Calculated properties

compound  space group  functional  result
monoclinic CaY₂Pd₄Ga₂  C2/m  DFT (r2SCAN)  volume-normalized absorption cross section of a small nanosphere in water (400–700 nm) 29 μm²/μm³; volume-normalized absorption cross section of a small nanosphere in water (700–1350 nm) 5.1 μm²/μm³
orthorhombic Ce₄O₃Cl₄  Pmm2  r2SCAN+U  effective hole mass along the crystallographic c axis 2.6 m₀; m_h* along a 5.6 m₀; hole effective mass along the b axis 8.7 m₀
ScRuIn5  P4/mmm  DFT (r2SCAN)  heat of formation -0.32 eV/atom
tetragonal TaAu₅  P4/mmm  DFT (r2SCAN)  nearest-neighbour Ta–Au distance 2.85 Å; Au–Au nearest-neighbor distance 2.91 Å
monoclinic Na₂RuO₃  C2/c  DFT (r2SCAN)  density-of-states mass of conduction electrons 21 m₀; N_c at 300 K 2.5e+21 per cm³; E(next same-spin CB) − E(lowest CB) 0.00 eV; hole effective mass 9.4 m₀; hole DOS mass m_dh 9.0 m₀; VB effective density of states at 300 K 6.8e+20 per cm³
trigonal MoCr₃Ga₂C₂  P3m1  DFT (r2SCAN)  avg. Bader charge (Mo) 0.81 e; avg. Bader charge (Cr) 1.04 e; avg. Bader charge (Ga) -0.40 e; avg. Bader charge (C) -1.56 e
tetragonal Sr₂Pt₄ZnAl₃  P-4m2  DFT (r2SCAN)  nearest-neighbour Pt–Al distance 2.52 Å; nearest-neighbour Pt–Zn distance 2.57 Å; nearest-neighbour Sr–Pt distance 3.34 Å
hexagonal Y₂CS  P6₃/mmc  DFT (r2SCAN)  ab-plane hole mass 0.63 m₀; effective hole mass along the crystallographic c axis 0.48 m₀